Compound; Space group; Theory; Remark; E_form [eV/atom]
Hf₂SiN; Immm; RPA@r²SCAN; doubtful: it includes the strain energy of another functional's geometry; -0.43